Calculated properties

Task: estimate the r2SCAN+D3(BJ)-ATM result for Ca2Pd2Cd (Immm).
Answer: mean atomic volume 22 Å³/atom